PBEsol predicts that NiPd5Tl2H (space group P4/mmm) has a formation enthalpy of -0.19 eV/atom.

r2SCAN predicts that the BaCdO₂(110) surface (space group I4̄2d) has a γ_surf of 0.69 J/m².

r2SCAN+rVV10 predicts that the Pb₃YBiSe₃(110) surface (space group Pm3̄m) has a work function of 3.73 eV.

r2SCAN gives Cu₂WO₆ (space group P2₁) a magnetic moment per atom of 0.11 μB/atom.

r2SCAN predicts that Sc₃MoN₅ (space group R3̄m) has a magnetic moment per atom of 0.00 μB/atom.

r2SCAN gives La₃MoO₆ (space group R3̄) a magnetic moment per atom of 0.00 μB/atom.

r2SCAN gives Ti₄ZnN₂ (space group Cmcm) a magnetic moment per atom of 0.00 μB/atom.

r2SCAN predicts that Mn₃AlB (space group Pm3̄m) has a highest magnetic moment on any atom of 2.96 μB, a magnetisation μ0M of 1.67 T, a spin polarization ratio at the Fermi energy (absolute value) of 21 % and an energy by which FM order is favored over the best competing order of 57.2 meV per magnetic atom.